First-principles data

[r2SCAN+rVV10] orthorhombic PbLaCuS₃ (No. 62), (0 0 1) surface (remark: from the mean of two faces 0.3 eV apart): semilocal electron affinity = 3.41 eV, semilocal ionisation energy = 5.12 eV